Simulation summary

* BaMn<sub>2</sub>As<sub>2</sub>O (space group No. 123), neutral arsenic on the manganese site (AsMn), 24-site supercell, all Δμ = 0 relative to the elemental phases: DFT (PBEsol) formation enthalpy 1.91 eV
* LaMn<sub>2</sub>Al<sub>2</sub>C (space group No. 123), neutral aluminum interstitial (Al<sub>i</sub>), 24-site supercell, all Δμ = 0 relative to the elemental phases: PET-OMat-S (machine-learned potential) formation enthalpy 2.79 eV
* YPt2Ni3 (space group P6/mmm), neutral Y-on-Pt antisite, 36-atom cell, from the pure elements: PET-OMat-S (machine-learned potential) formation enthalpy 0.74 eV
* PbZrO<sub>3</sub> (space group No. 14), neutral vacancy on the oxygen sublattice (VO) (next to 3 Zr), 40-site supercell, all Δμ = 0 relative to the elemental phases: r²SCAN+rVV10 formation enthalpy 6.63 eV
* CaPb<sub>4</sub>S<sub>5</sub> (space group No. 87), neutral vacancy on the sulfur sublattice (VS) (next to 1 Ca and 5 Pb), 30-site supercell, all Δμ = 0 relative to the elemental phases: PET-OMat-S (machine-learned potential) formation enthalpy 2.54 eV
* TiMnTe<sub>4</sub> (space group No. 164), neutral vacancy on the titanium sublattice (VTi), 24-site supercell, all Δμ = 0 relative to the elemental phases: SevenNet-l3i5 (machine-learned potential) (remark: doubtful: it includes the strain energy of another functional's geometry) formation enthalpy 2.88 eV
* Ni<sub>3</sub>InSnS<sub>2</sub> (space group No. 166), neutral tin on the indium site (SnIn), 28-site supercell, all Δμ = 0 relative to the elemental phases: r2SCAN meta-GGA formation enthalpy 0.49 eV
* SrVNiAs<sub>2</sub> (space group No. 119), neutral hydrogen interstitial (H<sub>i</sub>), 25-site supercell, all Δμ = 0 relative to the elemental phases: r²SCAN+rVV10 (remark: doubtful: it includes the strain energy of another functional's geometry) formation enthalpy 0.37 eV
* Ta<sub>3</sub>B<sub>2</sub>As (space group No. 194), neutral vacancy on the arsenic sublattice (VAs), 36-site supercell, all Δμ = 0 relative to the elemental phases: PET-OMat-S (machine-learned potential) formation enthalpy 2.30 eV
* ordered InGaS<sub>1.5</sub>Se<sub>1.5</sub> (space group No. 146), neutral copper interstitial (Cu<sub>i</sub>), 40-site supercell, all Δμ = 0 relative to the elemental phases: HSE06 hybrid DFT (remark: doubtful: it includes the strain energy of another functional's geometry) formation enthalpy 0.81 eV
* La<sub>2</sub>Pt<sub>3</sub>InGe<sub>4</sub> (space group No. 115), neutral germanium on the platinum site (GePt) (5-fold site), 30-site supercell, all Δμ = 0 relative to the elemental phases: DFT (PBEsol) formation enthalpy 1.84 eV
* CaYPt2 (space group P4/mmm), neutral Pt-on-Y antisite, 32-atom cell, from the pure elements: r2SCAN meta-GGA formation enthalpy 2.65 eV